{"compound": "Ta2VC3", "space_group": "I4/mmm, No. 139", "system": "(001) biaxial strain, ε = +0.75%", "method": "DFT (r2SCAN)", "volume [Å³ per atom]": 11}
{"compound": "NiPtTe2", "space_group": "P-3m1, No. 164", "method": "DFT-PBE", "density of states within about 0.2 eV of the Fermi level [states/eV per atom]": 0.648, "mean Fermi velocity [10⁵ m/s]": 5.080}
{"compound": "NaBiF2Br2", "space_group": "P4mm", "system": "+2% biaxial strain in the (001) plane", "method": "hybrid DFT (HSE06)", "theoretical band gap [eV]": 2.6}
{"compound": "C15 CaAl2", "space_group": "Fd-3m", "experiment": "formation enthalpy -100 kJ/mol, or -0.346 eV/atom", "method": "rSCAN", "remark": "doubtful: it includes the strain energy of another functional's geometry", "energy of formation [eV per atom]": -0.4}
{"compound": "NbZrP", "space_group": "Pnma, No. 62", "method": "DFT-PBEsol", "remark": "doubtful: it includes the strain energy of another functional's geometry", "energy of formation [eV per atom]": -0.9}
{"compound": "CoPd", "space_group": "C2/m", "system": "+1% biaxial strain in the (100) plane, other dimensions held", "method": "MEAM (force field)", "energy relative to the unstrained cell [meV/atom]": 5.361, "mean in-plane stress, positive in tension [GPa]": 6.407}
{"compound": "Ta2NbCo9", "space_group": "P-3m1, No. 164", "system": "at p = 2.5 GPa", "method": "DFT-PBEsol", "density of states within about 0.4 eV of the Fermi level [states/eV per atom]": 1.067}
{"compound": "bismuth monoiodide (BiI)", "space_group": "P63/mmc, No. 194", "method": "r2SCAN+D3(BJ)", "remark": "doubtful", "density of states within about 0.2 eV of the Fermi level [states/eV per atom]": 1.030}
{"compound": "CdSnSe2", "space_group": "P4mm", "method": "DFT (LDA)", "volume [Å³ per atom]": 25}
{"compound": "BaPbTi2O6", "space_group": "R3m, No. 160", "method": "DFT-PBE", "volume [Å³ per atom]": 13}
{"compound": "In5GaAlN7", "space_group": "R3m, No. 160", "system": "(0001) biaxial strain, ε = -1.2%", "method": "MACE-MPA-0 (machine-learned potential)", "volume [Å³ per atom]": 14}
{"compound": "SiGe", "space_group": "I-4m2, No. 119", "method": "DFT-PBE", "volume [Å³ per atom]": 18}
{"compound": "HgV2P4O14", "space_group": "P-1", "system": "-2% biaxial strain in the (010) plane", "method": "DFT-PBE", "largest spin moment on one atom [μB]": 1.419}
{"compound": "AgCu2Sb", "space_group": "F-43m, No. 216", "method": "rev-vdW-DF2", "energy of formation [eV per atom]": 0.3}
{"compound": "InGaPAs", "space_group": "P-4m2, No. 115", "system": "(001) biaxial strain, ε = +0.75%", "method": "PBE0@PBE", "theoretical band gap [eV]": 1.8}
{"compound": "chromium aluminum carbide MAX phase", "method": "DFT-PBEsol", "density of states within about 0.2 eV of the Fermi level [states/eV per atom]": 0.809}